Calculated properties

DFT-PBE predicts that the neutral O vacancy (2-fold site) in β-manganese pyrovanadate (C2/m) (33-atom cell, from the pure elements) has a formation energy of 4.0 eV.

Experimentally, bulk TiO2 (anatase, I41/amd) has a smallest direct gap of 3.5 eV. PBE+U gives the (110) facet of anatase titanium dioxide (6.7 Å film) a theoretical smallest direct gap of 2.816 eV.

PET-OMAD-S (machine-learned potential) predicts that I substituting for Te (site 2 of 6) in InSb3Te6 (R3m) (1 in 24) (remark: doubtful: it includes the strain energy of another functional's geometry) has a substitution energy of -0.2 eV.

DFT-PBE gives monoclinic Mg2STe (Cm) (under +2.4% of biaxial strain in the (11-20) plane (on the ordered crystal's own axes)) a lattice constant a of 7.654 Å, a lattice constant b of 4.226 Å and a lattice constant c of 7.187 Å.

DFT-PBEsol predicts that the neutral Ba vacancy in tetragonal MgBa2 (I4/mcm) (24-atom cell, Ba-rich) has a formation energy of 1.0 eV.

DFT (LDA) predicts that a nanosheet of hexagonal boron nitride (P-6m2) (4 layers) (remark: doubtful) has an ionization energy of 6.1 eV.

DFT-PBEsol predicts that monoclinic V2TiHfO8 (Cm) has a formation energy of -2.8 eV per atom.

vdW-DF2 predicts that rhombohedral SnPb4Se4Te (R3m) (remark: doubtful) has a hole mass (harmonic mean over directions) of 0.103 m_e.

MACE-MPA-0 (machine-learned potential) gives Y2ScSb3 (Immm) a bulk modulus of 60 GPa.

In the lab, Bi2Te3 (R-3m) shows an ionisation energy of 5.3 eV (photoemission threshold). hybrid DFT (HSE06) predicts that a nanosheet of rhombohedral bismuth telluride (R-3m) (2 layers) has an ionization energy of 5.2 eV.

DFT-PBEsol predicts that orthorhombic Ni3CoHf2Si4 (C222) has a density of states within about 0.4 eV of the Fermi level of 0.570 states/eV per atom, a spin polarisation near the Fermi level of -0.49 % and a largest spin moment on one atom of 0.475 μB.

DFT-PBE gives MgOsO3 (R-3c) a density of 8.134 g/cm³, a mean distance to the nearest neighbour of 1.981 Å, a lattice constant a of 5.368 Å, a lattice constant c of 12.89 Å and a mean distance from Mg to its 3 nearest neighbours of 1.973 Å.

MACE-MPA-0 (machine-learned potential) predicts that the (100) surface of NaFeAs (P4/nmm) (7.9 Å film) has a surface energy of 0.7 J/m².

DFT-PBE gives the (010) facet of monoclinic Pb5S4Te (C2/m) (8.6 Å film) a mean distance to the nearest neighbour of 2.777 Å, a distance between the film's outermost nuclei of 7.378 Å and a shortest distance between two atoms of 2.713 Å.

r2SCAN+D3(BJ) predicts that a nanosheet of monoclinic Ga4Se3S (Cm) (2 layers) has a cleavage energy of 0.3 J/m².

DFT (r2SCAN) gives Sb on the Se site in pyrite-type palladium diselenide (6.25% Sb) a density of states within about 0.4 eV of the Fermi level of 0.529 states/eV per atom.

DFT-PBE gives Co on the Si site (site 6 of 9) in monoclinic SnGeCSi9 (Cm) (3.7% Co) a density of states within about 0.4 eV of the Fermi level of 0.188 states/eV per atom.

DFT-PBEsol gives a neutral N vacancy (site 2 of 8) in SiGe5N8 (Cc) (28-atom cell, from the pure elements) a formation energy of 3.6 eV.

DFT-PBE predicts that C on the N site in tetragonal Li4NF (I41/a) (1 in 8) (remark: doubtful: it includes the strain energy of another functional's geometry) has a substitution energy of 3.6 eV.

DFT-PBE predicts that C on the N site (site 4 of 4) in monoclinic ZnMgSi2N4 (Pc) (1 in 16) has a theoretical widest gap near the Fermi level of 2.731 eV and a theoretical gap between filled and empty levels of 0.657 eV.

RPBE gives Al on the Si site (site 1 of 2) in 6R-calcium disilicide (R-3m) (1 in 16) (remark: doubtful: it includes the strain energy of another functional's geometry) a substitution energy of 0.2 eV.

r2SCAN+D3(BJ) predicts that As substituting for S (site 2 of 3) in ZrTiS3Se (P3m1) (1 in 12) has a substitution energy of 2.7 eV.

DFT-PBEsol predicts that the (11-20) facet of hexagonal InTaS2 (P-6m2) (8.2 Å film) has a surface energy of 1.3 J/m².

AM05 predicts that the (101) facet of tetragonal InKTe2 (I4/mcm) (11.3 Å film) has an electron affinity of 3.3 eV.

DFT-PBEsol predicts that the (001) facet of orthorhombic CuCo (Pmmn) (15.0 Å film) has a surface energy of 2.1 J/m².

Experiment gives undoped AlN (2H, P63mc) a band gap of 6.2 eV (direct). DFT-PBEsol gives the neutral Al vacancy in wurtzite aluminum nitride (under +2.4% of biaxial strain in the (0001) plane, 48-atom cell) a theoretical widest gap near the Fermi level of 2.856 eV and a theoretical gap between filled and empty levels of 0.416 eV.

DFT-PBE predicts that the (0001) facet of hexagonal close-packed ruthenium (6.4 Å film) has a mean distance to the nearest neighbour of 2.600 Å, a distance between the film's outermost nuclei of 4.142 Å and a shortest distance between two atoms of 2.600 Å.

DFT (r2SCAN) predicts that Ge substituting for Si (next to 2 Pd, 5 Si, 2 Ti and 3 Zr) in Zr2TiPdSi4 (Pm) (12.5% Ge) has a density of states within about 0.4 eV of the Fermi level of 0.412 states/eV per atom.

DFT-PBEsol gives O substituting for N in Ti2InN (P63/mmc) (1 in 8) a density of states within about 0.4 eV of the Fermi level of 0.528 states/eV per atom.

hybrid DFT (HSE06) predicts that a nanosheet of Mo2WS6 has a theoretical widest gap near the Fermi level of 2.328 eV and a theoretical gap between filled and empty levels of 2.328 eV.

DFT-PBE predicts that the (010) facet of orthorhombic Nb2AsP (Imm2) (3.4 Å film) (remark: doubtful: the gap is so narrow that the bands may be crossed or inverted) has a theoretical smallest direct gap of 0.066 eV.

DFT-PBE predicts that the neutral Al vacancy (site 2 of 2) in monoclinic Al4GaN5 (C2/m) (30-atom cell) has a mean outward shift of the defect site's first shell of neighbours of 0.123 Å and a largest shift of a host atom of 0.143 Å.